Computed values

the gas-phase ion-pair formation e⁻ + Hf(SiH3)(NMe2)3 → Hf(SiH3)(NMe2)2⁺ + NMe2⁻ + e⁻ by B2GP-PLYP-D3(BJ)//ωB97X-D3(BJ) (remark: not checked against measurements) -> thermochemical threshold E_th(0 K) 9.67 eV
gas-phase dissociative electron attachment e⁻ + ZnMe(NC4H8) → ZnMe⁻ + NC4H8, ligand: pyrrolidino by CCSD(T)//ωB97X-D3(BJ) (remark: not checked against measurements) -> thermochemical threshold E_th(0 K) 2.33 eV